Q: What does r2SCAN+rVV10 give for C14H14CoN2O8 [P-1]?
A: The 2p-projected electron count per N site in the occupied bands is 2.2, the barycentre of the filled part of the N 2p band referenced to the valence band edge E_v is -7.77 eV, the 1s-projected electron count per H site in the occupied bands is 0.6, the barycentre of the filled part of the H 1s band referenced to the valence band edge E_v is -7.52 eV, the 3d-projected electron count per Co site in the occupied bands is 7.2 and the barycentre of the filled part of the Co 3d band referenced to the valence band edge E_v is -1.81 eV.

Q: What does r2SCAN give for HfPdAg [I4mm]?
A: The 5d-projected electron count per Hf site in the occupied bands is 3.0, the normalized first moment of the occupied Hf 5d projected density of states about E_F is -2.77 eV, the 4d-projected electron count per Pd site in the occupied bands is 9.2, the normalized first moment of the occupied Pd 4d projected density of states about E_F is -3.57 eV, the 4d-projected electron count per Ag site in the occupied bands is 9.7 and the normalized first moment of the occupied Ag 4d projected density of states about E_F is -5.65 eV.

Q: What does r2SCAN give for Mg3NiPd2In3 [P-62m]?
A: The 5p-projected electron count per In site in the occupied bands is 2.6 and the normalized first moment of the occupied In 5p projected density of states about E_F is -3.13 eV.

Task: estimate the r2SCAN result for Co2VIn [P4/mmm].
Answer: 5p-projected electron count per In site in the occupied bands 2.6 and normalized first moment of the occupied In 5p projected density of states about E_F -4.13 eV

Task: estimate the r2SCAN+rVV10 result for BaSrRh2Ge2 [P4mm].
Answer: 4p-projected electron count per Ge site in the occupied bands 3.2 and normalized first moment of the occupied Ge 4p projected density of states about E_F -2.96 eV

Q: What does r2SCAN give for Pt [I4/mmm]?
A: The 5d-projected electron count per Pt site in the occupied bands is 8.9 and the normalized first moment of the occupied Pt 5d projected density of states about E_F is -3.39 eV.

Task: estimate the r2SCAN result for Sr2YPd4Sb3 [P-4m2].
Answer: 4d-projected electron count per Y site in the occupied bands 2.1, normalized first moment of the occupied Y 4d projected density of states about E_F -2.69 eV, 4d-projected electron count per Pd site in the occupied bands 9.4, normalized first moment of the occupied Pd 4d projected density of states about E_F -3.24 eV, 5s-projected electron count per Sb site in the occupied bands 1.6 and normalized first moment of the occupied Sb 5s projected density of states about E_F -9.88 eV

Q: What does r2SCAN give for In2Ga4Al [Cmmm]?
A: The 5s-projected electron count per In site in the occupied bands is 1.2, the normalized first moment of the occupied In 5s projected density of states about E_F is -4.76 eV, the 5p-projected electron count per In site in the occupied bands is 1.7, the normalized first moment of the occupied In 5p projected density of states about E_F is -3.67 eV, the 4s-projected electron count per Ga site in the occupied bands is 1.3 and the normalized first moment of the occupied Ga 4s projected density of states about E_F is -5.13 eV.

Q: What does r2SCAN+U+rVV10 give for Tl2CuHgCl6 [C2/m]?
A: The 6s-projected electron count per Tl site in the occupied bands is 2.0, the barycentre of the filled part of the Tl 6s band referenced to the valence band edge E_v is -2.88 eV, the 6p-projected electron count per Tl site in the occupied bands is 0.7, the 3d-projected electron count per Cu site in the occupied bands is 9.4, the barycentre of the filled part of the Cu 3d band referenced to the valence band edge E_v is -3.50 eV and the 5d-projected electron count per Hg site in the occupied bands is 9.9.

Task: estimate the r2SCAN+rVV10 result for MgCd7Te8 [F-43m].
Answer: 4d-projected electron count per Cd site in the occupied bands 10, barycentre of the filled part of the Cd 4d band referenced to the valence band edge E_v -8.23 eV, 5s-projected electron count per Te site in the occupied bands 1.9, barycentre of the filled part of the Te 5s band referenced to the valence band edge E_v -10.69 eV, 5p-projected electron count per Te site in the occupied bands 5.1 and barycentre of the filled part of the Te 5p band referenced to the valence band edge E_v -1.92 eV

Q: What does r2SCAN give for YFe4In [F-43m]?
A: The 5p-projected electron count per In site in the occupied bands is 2.7 and the normalized first moment of the occupied In 5p projected density of states about E_F is -2.91 eV.

Q: What does r2SCAN give for AmB2O4Cl [P-1]?
A: The 6d-projected electron count per Am site in the occupied bands is 1.1, the barycentre of the filled part of the Am 6d band referenced to the valence band edge E_v is -4.09 eV, the 5f-projected electron count per Am site in the occupied bands is 6.2, the barycentre of the filled part of the Am 5f band referenced to the valence band edge E_v is -0.61 eV, the 2p-projected electron count per B site in the occupied bands is 1.1 and the barycentre of the filled part of the B 2p band referenced to the valence band edge E_v is -6.78 eV.

Q: What does r2SCAN+U give for EuMn2O5 [Pbam]?
A: The 2p-projected electron count per O site in the occupied bands is 4.9 and the normalized first moment of the occupied O 2p projected density of states about E_F is -3.22 eV.

Q: What does r2SCAN+U give for YbCo4O8 [C2/m]?
A: The 2p-projected electron count per O site in the occupied bands is 4.9 and the barycentre of the filled part of the O 2p band referenced to the valence band edge E_v is -3.50 eV.

Task: estimate the r2SCAN result for LaNiC [P42/mmc].
Answer: 5d-projected electron count per La site in the occupied bands 2.1, 4f-projected electron count per La site in the occupied bands 0.2, normalized first moment of the occupied La 4f projected density of states about E_F -2.17 eV, 3d-projected electron count per Ni site in the occupied bands 8.7, normalized first moment of the occupied Ni 3d projected density of states about E_F -2.29 eV and 2p-projected electron count per C site in the occupied bands 3.3

Task: estimate the r2SCAN result for KAgSeO4 [P31c].
Answer: 2p-projected electron count per O site in the occupied bands 4.9 and barycentre of the filled part of the O 2p band referenced to the valence band edge E_v -2.98 eV

Task: estimate the r2SCAN+rVV10 result for CaSn4Se6 [P1].
Answer: 5s-projected electron count per Sn site in the occupied bands 1.7, barycentre of the filled part of the Sn 5s band referenced to the valence band edge E_v -6.41 eV, 5p-projected electron count per Sn site in the occupied bands 1.9, 4p-projected electron count per Se site in the occupied bands 4.6 and barycentre of the filled part of the Se 4p band referenced to the valence band edge E_v -2.86 eV

Task: estimate the r2SCAN result for NpPd2Ge2 [I4/mmm].
Answer: 4s-projected electron count per Ge site in the occupied bands 1.3, normalized first moment of the occupied Ge 4s projected density of states about E_F -9.16 eV, 4p-projected electron count per Ge site in the occupied bands 2.8 and normalized first moment of the occupied Ge 4p projected density of states about E_F -3.34 eV

Task: estimate the r2SCAN+rVV10 result for C14H28N12O10 [P-1].
Answer: 2p-projected electron count per N site in the occupied bands 4.0 and barycentre of the filled part of the N 2p band referenced to the valence band edge E_v -4.62 eV

Q: What does r2SCAN+U give for K2FeO4 [Pnma]?
A: The 3p-projected electron count per K site in the occupied bands is 6.0, the barycentre of the filled part of the K 3p band referenced to the valence band edge E_v is -11.56 eV, the 3d-projected electron count per Fe site in the occupied bands is 5.7, the barycentre of the filled part of the Fe 3d band referenced to the valence band edge E_v is -4.85 eV, the 2p-projected electron count per O site in the occupied bands is 4.8 and the barycentre of the filled part of the O 2p band referenced to the valence band edge E_v is -2.22 eV.

Q: What does r2SCAN give for Hf3Mo3As2P [P-62m]?
A: The 4p-projected electron count per As site in the occupied bands is 3.6, the normalized first moment of the occupied As 4p projected density of states about E_F is -4.49 eV, the 3p-projected electron count per P site in the occupied bands is 3.4 and the normalized first moment of the occupied P 3p projected density of states about E_F is -5.20 eV.

Q: What does r2SCAN give for BiMgO3 [Pnma]?
A: The 6s-projected electron count per Bi site in the occupied bands is 1.5, the normalized first moment of the occupied Bi 6s projected density of states about E_F is -9.11 eV, the 6p-projected electron count per Bi site in the occupied bands is 1.3, the normalized first moment of the occupied Bi 6p projected density of states about E_F is -4.66 eV, the 2p-projected electron count per O site in the occupied bands is 5.1 and the normalized first moment of the occupied O 2p projected density of states about E_F is -3.14 eV.

Q: What does r2SCAN+rVV10 give for K3La2ScSe6 [C2/m]?
A: The 3p-projected electron count per K site in the occupied bands is 6.0, the barycentre of the filled part of the K 3p band referenced to the valence band edge E_v is -13.00 eV, the 5d-projected electron count per La site in the occupied bands is 1.8, the 4f-projected electron count per La site in the occupied bands is 0.2, the barycentre of the filled part of the La 4f band referenced to the valence band edge E_v is -0.76 eV and the 3d-projected electron count per Sc site in the occupied bands is 1.5.

Task: estimate the r2SCAN result for Ni5CuGe2 [Pbam].
Answer: 4p-projected electron count per Ge site in the occupied bands 3.1 and normalized first moment of the occupied Ge 4p projected density of states about E_F -5.14 eV

Q: What does r2SCAN give for Y2BiSbO8 [Cmmm]?
A: The 5s-projected electron count per Sb site in the occupied bands is 0.7, the barycentre of the filled part of the Sb 5s band referenced to the valence band edge E_v is -7.62 eV, the 5p-projected electron count per Sb site in the occupied bands is 1.1, the barycentre of the filled part of the Sb 5p band referenced to the valence band edge E_v is -4.35 eV, the 2p-projected electron count per O site in the occupied bands is 5.0 and the barycentre of the filled part of the O 2p band referenced to the valence band edge E_v is -2.08 eV.

Task: estimate the r2SCAN+rVV10 result for C8H10N4NiO6 [P21/c].
Answer: 2p-projected electron count per N site in the occupied bands 3.4, barycentre of the filled part of the N 2p band referenced to the valence band edge E_v -5.68 eV, 1s-projected electron count per H site in the occupied bands 0.5 and barycentre of the filled part of the H 1s band referenced to the valence band edge E_v -7.40 eV

Task: estimate the r2SCAN+U result for K4Ac3PuO8 [R-3m].
Answer: 6d-projected electron count per Pu site in the occupied bands 1.2, barycentre of the filled part of the Pu 6d band referenced to the valence band edge E_v -3.59 eV, 5f-projected electron count per Pu site in the occupied bands 5.2, barycentre of the filled part of the Pu 5f band referenced to the valence band edge E_v -0.58 eV, 2p-projected electron count per O site in the occupied bands 4.8 and barycentre of the filled part of the O 2p band referenced to the valence band edge E_v -3.17 eV

Task: estimate the r2SCAN result for ZrTiZn4 [Pmmm].
Answer: 4d-projected electron count per Zr site in the occupied bands 3.7, normalized first moment of the occupied Zr 4d projected density of states about E_F -1.84 eV, 3d-projected electron count per Ti site in the occupied bands 3.2, normalized first moment of the occupied Ti 3d projected density of states about E_F -1.35 eV, 3d-projected electron count per Zn site in the occupied bands 9.9 and normalized first moment of the occupied Zn 3d projected density of states about E_F -7.31 eV

Q: What does r2SCAN+rVV10 give for (NH4)3P3O6N3H3·H2O [P21]?
A: The 3p-projected electron count per P site in the occupied bands is 1.3, the barycentre of the filled part of the P 3p band referenced to the valence band edge E_v is -5.53 eV, the 2p-projected electron count per O site in the occupied bands is 5.0, the barycentre of the filled part of the O 2p band referenced to the valence band edge E_v is -2.60 eV, the 2p-projected electron count per N site in the occupied bands is 4.4 and the barycentre of the filled part of the N 2p band referenced to the valence band edge E_v is -5.64 eV.

Task: estimate the r2SCAN result for Y5ScIn6 [Immm].
Answer: 5p-projected electron count per In site in the occupied bands 2.2 and normalized first moment of the occupied In 5p projected density of states about E_F -2.37 eV

Q: What does r2SCAN give for Bi2CdO6 [P321]?
A: The 2p-projected electron count per O site in the occupied bands is 5.0 and the barycentre of the filled part of the O 2p band referenced to the valence band edge E_v is -1.80 eV.

Task: estimate the r2SCAN result for Tl2Mg2Mo3O12 [P213].
Answer: 6s-projected electron count per Tl site in the occupied bands 1.9, barycentre of the filled part of the Tl 6s band referenced to the valence band edge E_v -2.63 eV, 6p-projected electron count per Tl site in the occupied bands 0.4, barycentre of the filled part of the Tl 6p band referenced to the valence band edge E_v -2.17 eV, 4d-projected electron count per Mo site in the occupied bands 3.4 and barycentre of the filled part of the Mo 4d band referenced to the valence band edge E_v -3.48 eV